First-principles data

| Compound | Space group | Functional | Remark | Result | measured |
|---|---|---|---|---|---|
| Hg2MnI6 | C2/m | r²SCAN+U+rVV10 | the magnetic order is undecided | magnetic moment 0.6 μB per atom | - |
| Na3Tc2PdAs3 | Cmme | r²SCAN | the magnetic order is undecided | largest atomic magnetic moment 0.50 Bohr magnetons; magnetisation μ0M 0.00 T; magnitude of the spin polarisation P at the Fermi energy 0.0 %; energy of the lowest non-ferromagnetic order relative to the ferromagnetic state -1 meV per magnetic atom | - |
| Fe3Co4Cu | Im-3m | r²SCAN | - | enthalpy of formation -0.1 eV per atom | - |
| molybdenum dichloride dioxide | Fmm2 | GGA-PBE | - | density 2.71 g/cc; atomization energy per atom 4.59 eV per atom | MoO2Cl2 (phase not stated): density 3.31 g/cm³ (290 K) |
| KCrSnS4 | P2_1/m | r²SCAN+rVV10 | - | magnetic moment 0.0 μB per atom | - |
| SnVCl8 | P2/m | r²SCAN+U+rVV10 | - | enthalpy of formation -1.2 eV per atom | - |
| Sc2PtAl3 | P63/mmc | r²SCAN | - | magnetic moment 0.2 μB per atom | - |
| FePO4 | Pnma | r²SCAN | - | enthalpy of formation -2.1 eV per atom | FePO4 (phase not stated): formation enthalpy -1297 kJ/mol, or -2.24 eV/atom |
| NiFeVO5 | C2/c | r²SCAN+U | - | largest altermagnetic band splitting 0.35 eV; average altermagnetic (AM) splitting of opposite-spin bands 0.076 eV; E(lowest non-altermagnetic order) − E(lowest altermagnetic order) 21.4 meV per magnetic atom | - |
| FeNi3Be4 | Im-3m | r²SCAN | the magnetic order is undecided | largest atomic magnetic moment 1.58 Bohr magnetons; magnetisation μ0M 0.00 T; magnitude of the spin polarisation P at the Fermi energy 0.0 %; energy of the lowest non-ferromagnetic order relative to the ferromagnetic state -4 meV per magnetic atom | - |
| CaY2ThTe6 | C2/m | r²SCAN+rVV10 | - | V/N 36 A^3/atom | - |
| CaCoSi | Pnma | r²SCAN | - | density 4.29 g/cc; atomization energy per atom 4.15 eV per atom | - |